At the DFT-r2SCAN level, CuNiCoGe in F$\bar{4}$3m, no. 216 shows a first-neighbor distance r(Co–Cu) of 2.46 Å, a first-neighbor distance r(Co–Ge) of 2.46 Å and a first-neighbor distance r(Ni–Cu) of 2.46 Å.
At the DFT-r2SCAN level, Pd$_{2}$AcF$_{8}$ in Immm, no. 71 shows a density of states at the Fermi level of 0.17 per eV per atom.
At the DFT-HSE06 level, Bi$_{2}$Te$_{3}$ in Pnma, no. 62 shows a theoretical band-gap energy of 0.93 eV. Experiment gives Bi2Te3 (tetradymite-type, R-3m) a band gap of 0.13 eV (300 K).
According to DFT-r2SCAN, Sr2Rh3IrGe4 in P-4m2 has an elastic shear modulus of 63.2 GPa, an elastic modulus of 155 GPa, a Poisson's ratio ν of 0.22, a volumetric mass density of 8.42 g/cm³, an incompressibility K of 87.3 GPa and a universal anisotropy index (5G_V/G$_{R}$ + K$_{V}$/K$_{R}$ − 6) of 0.59.
At the DFT-r2SCAN level, In$_{3}$PtSr$_{3}$Ge$_{2}$ in P$\bar{6}$2m, no. 189 shows an elastic shear modulus of 37.3 GPa, an elastic modulus of 91.7 GPa, a Poisson's ratio ν of 0.23, a volumetric mass density of 6.91 g/cm³, an incompressibility K of 56.3 GPa and a universal anisotropy index (5G_V/G$_{R}$ + K$_{V}$/K$_{R}$ − 6) of 0.30.
According to DFT-r2SCAN, Ga$_{2}$CoGd in Cmmm, no. 65 has a density of states at the Fermi level of 0.56 per eV per atom.
At the DFT-r2SCAN level, CaAsP in Pm, no. 6 shows an elastic stiffness C46 of 2.4 GPa.
According to r2SCAN shifted to the HSE06 gap, AgYSiS$_{4}$ in P2$_{1}$/m, no. 11 has a long-wavelength limit of the optical refractive index n$_{∞}$ of 2.35, an electronic contribution to the dielectric constant of 5.53, an optical constant n at 589 nm of 2.46, a long-wavelength birefringence of 0.111, an optical anisotropy Δn (589 nm) of 0.114 and a reciprocal dispersive power of 16.